Computed values

With HSE, we obtain for interstitial O atom in the vicinity of the a-ZrO2/a-Al2O3 interface (2.7 Å from interface 1 inside amorphous Al2O3, coordinated by 1 Al + 1 O in the +2 charge state and by 2 Al + 1 Zr in the -2 state) (remark: one site in one model; not converged with the cell's size; its depth differs with its charge; this method missed its lab check) a 0/-1 trap level above the valence band edge of amorphous ZrO2 of 1.61 eV, a CTL (0/-1) depth below the a-ZrO2 CBM of 3.45 eV, a 0/-1 trap level above the valence band edge of amorphous Al2O3 of 1.57 eV, a CTL (0/-1) depth below the a-Al2O3 CBM of 3.87 eV, a -1/-2 trap level above the valence band edge of amorphous ZrO2 of 1.68 eV and a CTL (-1/-2) depth below the a-ZrO2 CBM of 3.39 eV.
Calculations on the zinc-sulfur pair (Zn_Ga–S_N) in wurtzite gallium nitride (most stable configuration of each charge state) with r²SCAN (remark: not checked against measurements) yield a lowest principal elastic dipole moment at charge 0 (positive sign: defect expands the lattice) of 15.2 eV, a second-largest principal component of the elastic dipole tensor for charge state 0 (positive if the defect expands the lattice) of 16.0 eV and a largest eigenvalue of the defect force-dipole tensor at charge 0 (positive when the defect expands the lattice) of 16.8 eV.